Computed values

Ge1 Ni1 Pt1 Si1 (space group P2_1/m) by PBEsol -> density of states within about 0.2 eV of the Fermi level 0.366 states/eV per atom
Co6 Ge4 Hf1 Si2 (space group P-6m2) by MACE-MPA-0 (machine-learned potential) -> lowest optical phonon at the zone centre (negative if imaginary) -45.63 cm⁻¹
Be2YN2Cl (space group P-6m2), +0.8% biaxial strain in the (0001) plane by PBE -> lattice constant a 3.149 Å, lattice constant c 8.424 Å, density 3.911 g/cm³, mean distance to the nearest neighbour 2.023 Å, shortest distance from Y to its first shell of neighbours 2.381 Å, longest distance from Y to its first shell of neighbours 2.381 Å
C3 Ge4 Pb3 Si4 (space group R3m) by r2SCAN -> theoretical band gap 0.00 eV
WNi (space group R-3m) by PET-OMat-S (machine-learned potential) -> lowest optical phonon at the zone centre (negative if imaginary) 103.8 cm⁻¹
Bi2 Fe2 Sr1 (space group I4/mmm) by SevenNet-0 (machine-learned potential) (remark: without LO-TO splitting) -> top optical phonon 168 cm⁻¹
N2 Sc1 Y1 (space group P4/mmm) by PBE (remark: without LO-TO splitting) -> top optical phonon 512 cm⁻¹
In2GeSiO7 (space group Cm) by LDA (remark: doubtful) -> hole mass (harmonic mean over directions) 2.485 m_e
vanadium(III) chloride, freestanding sheet, +1.5% biaxial strain in its plane by PBEsol -> mean distance to the nearest neighbour 2.358 Å, height between the outermost atoms 2.694 Å, shortest distance from Cl to its first shell of neighbours 2.358 Å, longest distance from Cl to its first shell of neighbours 2.358 Å
lanthanum yttrium oxide (space group P3m1), +2.4% biaxial strain in the (0001) plane by PW91 (remark: doubtful) -> hole mass (harmonic mean over directions) 1.270 m_e
AlZrTaC3 (space group C2/m) by PBEsol (remark: doubtful: it includes the strain energy of another functional's geometry) -> energy relative to the Imm2 order 12.30 meV/atom
Cr1 Ga1 O3 (space group R32), +0.75% biaxial strain in the (0001) plane by PBEsol -> theoretical smallest direct gap 1.685 eV